Simulation summary

| Crystal | Space group | Case | Functional | Result |
|---|---|---|---|---|
| HfTi3Zn8 | P3m1, No. 156 | neutral titanium monovacancy (V_Ti) (next to 4 Ti and 12 Zn), 36 atoms per supercell | DFT (PBEsol) | density of states within about 0.4 eV of the Fermi level 0.726 states/eV per atom; spin polarisation near the Fermi level -8.39 %; net spin moment of the cell 10.52 μB; largest spin moment on one atom 1.083 μB |
| AlFeMnW | F-43m, No. 216 | neutral aluminum monovacancy (V_Al), 32 atoms per supercell | HSE12s | density of states within about 0.4 eV of the Fermi level 0.369 states/eV per atom; spin polarisation near the Fermi level -10.46 %; net spin moment of the cell 42.91 μB; largest spin moment on one atom 3.813 μB |
| C15 TaV2 | Fd-3m | Hf substituting for V, 1 in 16 | DFT (r2SCAN) | density of states within about 0.4 eV of the Fermi level 1.240 states/eV per atom |
| Al4Ir3 | R-3m, No. 166 | - | hybrid DFT (HSE06) | density of states within about 0.4 eV of the Fermi level 0.338 states/eV per atom |
| O7Sr2V2 | - | thin film exposing the (110) face, thickness t ≈ 12 Å (ordered-cell indices), Se substitution at the outermost O sites | HISS | calculated band gap 3.57 eV |
| In2NP | P3m1, No. 156 | substitutional zirconium on the indium site (Zr_In) (site 2 of 6), 1 out of 18 | DFT (r2SCAN) | lattice constant a 3.852 Å; lattice constant c 19.13 Å; mean distance from the doped site to its nearest neighbour 2.021 Å; change in volume per atom 0.735 % |
| Ca4IrPt | C2/c, No. 15 | - | DFT (PBEsol) | energy of formation -0.48 eV/atom |
| Co2CsSe2 | I4/mmm, No. 139 | substitutional iodine on the selenium site (I_Se), 1 out of 10 | PET-OMat-S (machine-learned potential) | substitution energy 1.18 eV |